{"formula": "MnW2Co3Pt3Ni3", "sg": "P-1, no. 2", "xc": "PBEsol", "remark": "doubtful: it relaxed to a cell whose proportions differ from the given one's by over 8%", "bulk modulus [GPa]": 265}
{"formula": "Ti2CSb", "sg": "P63/mmc, no. 194", "xc": "PBEsol", "bulk modulus [GPa]": 151}
{"formula": "Ti2NbMo5", "sg": "C2/m, no. 12", "xc": "MACE-MPA-0 (machine-learned potential)", "bulk modulus [GPa]": 226}
{"formula": "Ti3Bi2", "sg": "R-3m", "xc": "PBEsol", "bulk modulus [GPa]": 90}
{"formula": "Pd2InF8", "sg": "C2/m", "xc": "PBEsol", "bulk modulus [GPa]": 39}
{"formula": "AgSn4", "sg": "Ccce", "xc": "r2SCAN", "bulk modulus [GPa]": 56}
{"formula": "In3GaAlP5", "sg": "Cm", "xc": "PET-OMat-S (machine-learned potential)", "bulk modulus [GPa]": 66}
{"formula": "NaMg2Cd2P3", "sg": "R-3m", "xc": "PBEsol", "bulk modulus [GPa]": 45}